First-principles data

Crystal; Space group; Case; Method; Remark; Griffith fracture toughness K_Ic (min. over crack front orientations) [MPa m^0.5]; Ideally brittle (Griffith) mode I toughness, maximised over crack front orientation [MPa m^0.5]
rhenium; P6_3/mmc, No. 194; cleavage along the (11-20) plane; r2SCAN; "this method missed its lab check; in r2SCAN the structure is unstable, or nearly so, even before it's strained; leaves out plastic flow and lattice trapping"; 1.82; 1.86